DFT results

With r2SCAN on HSE06 geometries, we obtain for a vacancy of O next to a vacancy of O in rutile GeO2 (space group P42/mnm) (charge +1, spin 1/2, about C2h symmetry, nucleus: Ge with 4 O at 1.86 to 1.97 Å, with the most spin, mean of 2 alike) a quadrupole coupling eQVzz/h of ⁷³Ge of 54.7 MHz and a net spin on the atom (in its Voronoi cell) of 0.258 electrons.

Calculations on the Ge-Nb pair (Ge_Zr–Nb_Zr) in monoclinic zirconia (space group P2₁/c, no. 14) (charge 0, spin 1/2, about C1 symmetry, nucleus: Ge with 3 O at 1.84 to 1.86 Å, part of the defect and with the most spin) with PBEsol on HSE06 geometries (remark: this charge is never the stable one) yield a quadrupole coupling eQVzz/h of ⁷³Ge of 23.1 MHz and a net spin on the atom (in its Voronoi cell) of 0.419 electrons.

With DD-PBE0 on HSE06 geometries, we obtain for the Ga-Ge pair (Ga_Al–Ge_Al) in wurtzite aluminum nitride (space group P6₃mc, no. 186) (charge 0, spin 1/2, about Cs symmetry, nucleus: Ge with 4 N at 1.96 to 1.99 Å, part of the defect and with the most spin) (remark: this charge is never the stable one) a quadrupole coupling eQVzz/h of ⁷³Ge of 17.1 MHz and a net spin on the atom (in its Voronoi cell) of 0.274 electrons.